Within RPBE, the (10-10) hexagonal Cu7Ge surface [P-6m2, no. 187] (remark: on the Cu side of (10−10), next to Cu) is found to have a dissociation barrier of adsorbed O2 (RPBE) of 0.07 eV and a RPBE dissociative adsorption energy of O2 (adjacent fragments) of -2.80 eV.